{"formula": "MgZrAg", "sg": "P4/nmm", "xc": "MACE-MPA-0 (machine-learned potential)", "average volume per atom [Å3/atom]": 20.6}
{"formula": "BiBr₄Cl₂InRb₂", "sg": "P1", "xc": "DFT-PBEsol", "average volume per atom [Å3/atom]": 37.1}
{"formula": "HfMg₃N₆Ti₂", "sg": "C2/m", "xc": "DFT-r2SCAN", "unit-cell parameter a [angstrom]": 5.317, "unit cell dimension b [angstrom]": 9.215, "lattice constant c [angstrom]": 5.331}
{"formula": "VIr2Zn", "sg": "P4/mmm", "case": "(110) surface, 9.9 Å film", "xc": "OFR2", "remark": "doubtful: it includes the strain energy of another functional's geometry", "specific surface energy [J/m²]": 2.57}